DFT results

Within DFT-r2SCAN, tetragonal palladium sulfide is found to have a u_rms of Pd along c at 298 K of 0.076 Å, a Pd RMS displacement ⊥ c at 298 K of 0.078 Å, a u_rms of S along c at 298 K of 0.075 Å and a S RMS displacement ⊥ c at 298 K of 0.077 Å.